{"compound": "the aqueous cleavage of the Ge-Si bond of Ge(SiH3)(OH)2-SiH3 (a cluster model of SiGe) by water (helped by ethylenediamine)", "system": "3 further explicit waters, etchant at 1 mol/L, associative path", "method": "r²SCAN-D4/SMD//B3LYP-D4", "remark": "this method missed its lab check; the change with temperature is unreliable; ωB97M-V's barriers for Ge and SiGe are far above those from measured etch rates", "log10 of the Eyring rate constant per bond (s⁻¹) at 80 °C and 1 M etchant": -2.0}
{"compound": "single H atom trapped in an O vacancy in low-density amorphous InGaZnO₄ (5.24 g cm⁻³)", "system": "charge +1, with H bonded to Ga at 1.63 Å, Zn at 1.73 Å, and 2.66 Å from the nearest O", "method": "r²SCAN", "remark": "a learned potential made the glass; this method's wavenumbers just missed their lab check", "frequency of the highest harmonic H mode [1/cm]": 1815, "Bader charge on H [e]": -0.44}
{"compound": "gas-phase oxygen transfer Pt(CH3)2(cod) + N2O → PtO(CH3)2(cod) + N2", "system": "cod: 1,5-cyclooctadiene", "method": "ωB97M-V//ωB97X-D3(BJ)", "remark": "this method missed its lab check on transition metals' reaction enthalpies; a species has a lower, rearranged form", "enthalpy change from reactants to products at 298 K [kJ/mol]": 50.3, "Gibbs free energy of reaction at 100 °C and 1 bar [kJ/mol]": 50.3, "Gibbs free energy of reaction at 200 °C and 1 bar [kJ/mol]": 50.1, "Gibbs free energy of reaction at 300 °C and 1 bar [kJ/mol]": 50.0, "Gibbs free energy of reaction at 400 °C and 1 bar [kJ/mol]": 49.7}
{"compound": "carbon–bromine neutral-atom pair in isolation", "system": "lowest electronic state found, classical scattering by the repulsive part of the potential, by centre-of-mass energy", "method": "scalar-relativistic MP2", "remark": "not checked against measurements", "momentum-transfer cross section at 100 eV [Å²]": 2.46, "momentum-transfer cross section at 300 eV [Å²]": 1.37, "momentum-transfer cross section at 1000 eV [Å²]": 0.612, "momentum-transfer cross section at 3000 eV [Å²]": 0.259}
{"compound": "gas-phase dissociative ionization e⁻ + GaHEt → GaEt + H⁺ + 2 e⁻", "method": "B2GP-PLYP-D3(BJ)//ωB97X-D3(BJ)", "remark": "not checked against measurements", "thermodynamic threshold energy at 0 K [eV]": 15.17}
{"compound": "MoOCl₄ on NH-precovered Mo(110) (5.3 NH/nm²)", "system": "1.12 nm² cell", "method": "RPBE//rev-vdW-DF2", "remark": "the same calculation in rev-vdW-DF2 missed its lab check on clean surfaces; the layer rearranges into a higher form than its reference, and a lower one may exist; a pose with a barely broken bond is lower; an adsorbed state may be short-lived; it may split as it lands", "energy of adsorption (negative = exothermic) [eV]": -3.25, "E_ads − E_ads(clean surface), positive if weaker [eV]": 0.63}
{"compound": "4H-SiC", "system": "osmium atom occupying a silicon lattice site, on the hexagonal site of Si, net spin 0 μB at charge 0 and 1 μB at charge -1", "method": "HISS", "remark": "such barriers missed their lab check, and real ones can be far lower", "classical e⁻ capture barrier (CCD curve crossing, q_initial = 0) [eV]": 0.05, "Marcus activation energy for electron capture by the defect in charge state 0 [eV]": 0.05}
{"compound": "non-crystalline SiO₂ carrying 4.1 OH per nm² of surface", "system": "C atom (bonded to 3 H and Al; one of 2 alike) of intact adsorbed AlMe2Cl, coverage 0.69 per nm²", "method": "r²SCAN ΔSCF on r²SCAN+rVV10 geometries", "remark": "its lab check passed, but had no case like this; one small patch, and a learned potential made the glass; the surface is metastable, as it has a lower form", "C 1s core ionization energy (relative to the vacuum level of the surface with no adsorbate, calibrated using one experimental peak) [eV]": 288.50}
{"compound": "solid In(tBu)3", "system": "molecular crystal, space group P21/c, 4 formula units per primitive cell", "method": "PBE0-D4//rev-vdW-DF2", "remark": "the same calculation in rev-vdW-DF2 missed its lab check on differences between like compounds", "electronic sublimation energy (no vibrational corrections) [kJ/mol]": 79.6, "latent heat of sublimation at 298 K, estimated by subtracting 2RT from the static energy [kJ/mol]": 74.7, "D4 contribution to ΔE_sub (static) [kJ/mol]": 93.7}
{"compound": "cleavage of adsorbed SiClF₂ into adsorbed SiClF and one F adatom on the Si-terminated (021) face of TiSi₂ in the C49 structure (lattice constants ordered a < c < b)", "method": "rev-vdW-DF2", "remark": "not checked against measurements", "reaction energy relative to isolated adsorbed species, without coadsorbate interactions [eV]": 0.01}
{"compound": "substitutional scandium at the Hf site in the 180° polarization domain wall lying on (100) in Pca2_1 HfO₂", "system": "with the tetragonal pattern reversed and the polar layers in register, charge -1, defect at (0, 0, 0) of the non-polar parent's cell, one defect per 51 Å² of wall", "method": "HSE06 on r²SCAN+rVV10 geometries", "remark": "not checked against measurements; uncorrected for its images' field, which can attract the wall", "E_b to the domain wall (positive if attractive) [eV]": 0.094, "magnitude of the defect energy difference between the two domains [eV]": 0.000}
{"compound": "gaseous MnH(CO)2", "system": "name: dicarbonylhydridomanganese", "method": "r²SCAN-D4//ωB97X-D3(BJ)", "remark": "a ground state's spin is unsure", "electronic energy of the S = 1 state relative to the S = 2 state [eV]": -0.08}
{"compound": "elementary step RhCl(PF₃)₂* + Si* ⟶ Rh(PF₃)₂* + SiCl* on Si-precovered Rh(111) at 10.2 Si per nm²", "system": "1.57 nm² cell", "method": "r²SCAN+rVV10//rev-vdW-DF2", "remark": "the same calculation in rev-vdW-DF2 missed its lab check on clean surfaces' barriers; the clean surface's value is doubtful; the barrier may be too low, as DFT didn't follow the whole path; the slab's lower magnetic state isn't used; the clean surface's cell may differ in width", "ΔE_a,app (covered − clean), with gas-phase reference states [eV]": 0.66}
{"compound": "gas-phase dissociative electron attachment e⁻ + SeCl(SMe) → Se(SMe) + Cl⁻", "method": "r²SCAN-D4//ωB97X-D3(BJ)", "remark": "not checked against measurements", "thermodynamic threshold energy at 0 K [eV]": -1.20}
{"compound": "the reactant complex of the gas-phase protolysis MoOCl4 + H2O2 → MoO(OOH)Cl3 + HCl", "system": "singlet", "method": "PW6B95-D3(BJ)//ωB97X-D3(BJ)", "remark": "not checked against measurements", "ΔH_298 with respect to the isolated reactants [kJ/mol]": -50.9}
{"compound": "gas-phase reaction Ir(hfac)(C2H4)2 → Ir(C2H4)2 + hfac", "system": "hfac: hexafluoroacetylacetonato", "method": "a collision-limit estimate on r²SCAN-D4//PBE0-D3(BJ)", "remark": "not checked against measurements", "common logarithm of an upper bound on the high-pressure-limit rate constant in s⁻¹ at 200 °C": -22.1, "common logarithm of an upper bound on the high-pressure-limit rate constant in s⁻¹ at 300 °C": -14.4, "common logarithm of an upper bound on the high-pressure-limit rate constant in s⁻¹ at 400 °C": -9.0}
{"compound": "the reaction CF3C(O)CCO* → CC(CF3)O* + CO* on Ir(211)", "method": "rev-vdW-DF2", "remark": "this method missed its lab check", "transition-state energy relative to the adsorbed reactant [eV]": 0.70}
{"compound": "Al/Co-terminated CoAl(110) with adsorbed AlH₂Cl", "method": "detailed balance with unit sticking on r²SCAN+rVV10//rev-vdW-DF2", "remark": "the same calculation in rev-vdW-DF2 missed its lab check on binding energies; the slab's lower magnetic state isn't used", "log10 of the thermal desorption rate constant k_des in s⁻¹ at 200 °C": -26.7, "log10 of the thermal desorption rate constant k_des in s⁻¹ at 300 °C": -19.3, "log10 of the thermal desorption rate constant k_des in s⁻¹ at 400 °C": -14.1}
{"compound": "the aqueous reaction H2O + Si(OH)3(OSi(OH)3) → Si(OH)4 + Si(OH)4", "system": "undissociated molecules at 1 mol/L in pure water, no explicit solvent", "method": "PBE0-D3(BJ)/SMD//B3LYP-D4", "remark": "checked against only a few measurements", "reaction free energy at 25 °C [kJ/mol]": 0.2}
{"compound": "boron–zirconium neutral-atom pair in isolation", "system": "lowest electronic state found, classical scattering by the repulsive part of the potential, B striking Zr at rest, by laboratory energy", "method": "scalar-relativistic r²SCAN", "remark": "not checked against measurements", "nuclear stopping cross-section ε_n at an incident energy of 112 eV [eV Å²]": 50.6, "nuclear stopping cross-section ε_n at an incident energy of 336 eV [eV Å²]": 85.4, "nuclear stopping cross-section ε_n at an incident energy of 1118 eV [eV Å²]": 127, "nuclear stopping cross-section ε_n at an incident energy of 3355 eV [eV Å²]": 160}
{"compound": "bare Si(001)-2×1 surface", "system": "reaction PH2C(CH3)3(g) → PHC(CH3)3* + H* (dissociative adsorption) at neighbouring atoms of two dimers in one row (bare Si and bare Si), 2.36 nm² cell", "method": "HSE06-D3(BJ)//r²SCAN+rVV10", "remark": "not checked against measurements", "energy of adsorption before reaction, with negative values for bound states [eV]": -2.02}
{"compound": "m-ZrO₂ (P21/c) with Ge on 6.25% of cation sites, arranged so the dopants fill neighbouring cation planes in turn, the planes normal to the polar phase's b axis", "system": "stress-free, Zr30Ge2O64 cell", "method": "HSE06", "ε_r^S (static, mean)": 18.8, "minimum principal value of the static relative permittivity tensor at fixed strain": 16.0, "intermediate principal static dielectric constant (strain-clamped)": 19.2, "largest principal low-frequency dielectric constant, clamped (fixed strain)": 21.0}
{"compound": "MgO(100) (clean surface)", "system": "surface Mg atom (bonded to 5 O, and to Cl of the adsorbate; level with the adsorbate-free surface's top heavy atom; one of 2 alike) beside intact adsorbed AlCl3, coverage 0.71 per nm²", "method": "r²SCAN on r²SCAN+rVV10 geometries", "Mg Bader charge (ground state) [e]": 1.68, "q_Bader(Mg) with the core hole (hole charge included) [e]": 2.26}
{"compound": "amorphous Si2N2O with 1.7 NH2, 3.4 OH and 3.4 NH per nm²", "system": "reaction N-H* + SiH4 → N-SiH3* + H2, 1.18 nm² cell", "method": "r²SCAN+rVV10", "remark": "not checked against measurements; its edge-sharing tetrahedra may be unusually reactive; one patch of a glass that a learned potential made; the slab has a lower form", "energy of the adsorbed products relative to the separated reactants [eV]": -0.50, "overall energy change of reaction from isolated reactants to isolated products [eV]": -0.45, "desorption energy of the gaseous by-product [eV]": 0.05}
{"compound": "Pt_5 cluster on 1L-WSe₂", "system": "lowest form found, unreacted with the surface", "method": "GGA-PBEsol", "remark": "the same calculation in r2SCAN+rVV10 missed its lab check; a cluster changed between flat and heaped in this method; the flat form may be barely stable, or a saddle", "E_b = [n E_adatom/slab − E_cluster/slab − (n − 1) E_slab]/n [eV]": 1.00, "binding energy of one atom to the rest of the adsorbed cluster, relative to an isolated adatom (positive if bound) [eV]": 1.29, "energy per atom above the bulk-metal reference [eV]": 2.24, "binding energy relative to separate adsorbed clusters of 3 and 2 atoms (positive if bound) [eV]": 2.95}
{"compound": "second transition state in the aqueous cleavage of the Si-O bond of SiF2-O in the ring SiF2O(SiH2O) (a cluster model of strained SiO2) by HF", "system": "3 further explicit waters, etchant at 1 mol/L, associative path; at this point: Si-F forms and 2 H transfers", "method": "ωB97M-V/SMD//B3LYP-D4", "Wiberg bond index of the Si–O bond to the leaving group": 0.59, "central Si atomic charge (IAO) [e]": 1.93, "IAO partial charge of the leaving oxygen atom [e]": -1.07, "WBI of the forming Si–F bond": 0.22}
{"compound": "ZB GaAs", "system": "tellurium atom occupying an arsenic lattice site, charge +1, no free-carrier scattering, 1e20 defects/cm³", "method": "r²SCAN + T-matrix and Boltzmann transport", "remark": "this method missed its lab check on dopants that give free carriers", "phonon thermal conductivity at room temperature with the defect's mass mismatch but unchanged force constants [W/(m·K)]": 36.4}
{"compound": "substrate-free ZrO₂ film with a thickness of 5 cation layers, cut parallel to the (111) plane of the polar Pca21 crystal", "system": "polar axis c, 1×2 cell, with 1 × (F⁻ added on the positive face and O replaced by F on the negative face) per 92 Å² cell", "method": "r²SCAN+rVV10", "remark": "not checked against measurements", "mean bond length of F bound to 1 cation (at the polarization's positive face) [Å]": 1.93, "mean Bader charge of F bound to 1 cation (at the polarization's positive face) [e]": -0.72, "mean bond distance from O to its 2 nearest-neighbor cations at the surface the polarization points toward [Å]": 2.02, "average Bader charge on O atoms bonded to 2 cations at the positively polarized surface [e]": -1.28, "mean bond distance from O to its 3 nearest-neighbor cations at the surface the polarization points toward [Å]": 2.17, "average Bader charge on O atoms bonded to 3 cations at the positively polarized surface [e]": -1.34}
{"compound": "ScRuSi", "space_group": "Pnma", "method": "HSE06", "remark": "not checked against measurements", "total Fermi surface area, summed over both spins [Å⁻²]": 21.9, "⟨v_F⟩ [×10⁵ m/s]": 3.52, "density of states at the Fermi level [states/(eV atom)]": 0.700}
{"compound": "rutile TiO2 with 2 B for Ti and 1 O vacancy in 8 formula units", "system": "lowest arrangement found, stress-free, space group P1, the ideal rutile cell's axes a ≤ b, single domain at 0 K and fixed strain", "method": "r²SCAN+rVV10 with PBEsol's Born charges and ε∞", "remark": "this method missed its lab check; the rutile cell is probably only metastable; the cell is polar, so this may be a frozen ferroelectric's response; undoped rutile TiO2 comes out much too soft", "c-axis large-signal dielectric constant κ for a ±1 MV/cm field swing": 40.8, "field-induced polarization at 1 MV/cm along c (stiffer field polarity) [μC cm⁻²]": 3.47, "energy-storage density W at E = 1 MV/cm (E ∥ c, stiffer polarity) [J/cm³]": 1.71, "ΔP_c at 1 MV/cm (E ∥ c, softer sense) [μC cm⁻²]": 3.58, "capacitive energy density at a c-axis field of 1 MV/cm (dielectrically softer polarity) [J/cm³]": 1.79}
{"compound": "gaseous CuMe2", "system": "name: dimethylcopper", "method": "binary-encounter-Bethe (BEB) theory on Hartree-Fock orbitals with an ωB97M-V threshold", "remark": "not checked against measurements; its ionization threshold is unsure; Hartree-Fock's electronic state may differ from DFT's", "total electron-impact ionization cross section at 70 eV [Å²]": 9.27, "total electron-impact ionization cross section at 100 eV [Å²]": 9.09, "total electron-impact ionization cross section at 200 eV [Å²]": 7.47, "total electron-impact ionization cross section at 500 eV [Å²]": 4.64, "total electron-impact ionization cross section at 1000 eV [Å²]": 2.92}
{"compound": "bare (100)-oriented TiN surface", "system": "ordered monolayer of the phosphonic acid C10H6F17O3P (R-PO(OH)2 → RPO3H* + ½ H2, R = 1H,1H,2H,2H-perfluorodecyl), 3.2 molecules per nm², 2 per cell", "method": "rev-vdW-DF2", "remark": "this kind of calculation missed its lab check; such tilts were far too large", "average tail tilt angle from the surface normal [degrees]": 38.5}